Formula	Space group	System	Method	Remark	Substitutional energy [eV]
NaKRb$_4$Sb$_2$	P$\bar{6}$m2, #187	Sn$_{\mathrm{Sb}}$ center (next to 3 K and 8 Rb), 1/8 substitution	r²SCAN	-	1.9
Sn$_3$Cu$_4$Au	Pmm2, #25	Ag$_{\mathrm{Au}}$ center, 1/4 substitution	r2SCAN+SOC	doubtful: it includes the strain energy of another functional's geometry	0.4
niobium oxide dibromide (NbOBr$_2$)	-	vanadium atom occupying a Nb lattice site in a sheet, 1/8 substitution	LDA	doubtful: it includes the strain energy of another functional's geometry	0.8
titanite-type CaGe2O5	C2/c	Cr substituting for Ge (6-fold site), 1 in 8	r²SCAN	-	-0.9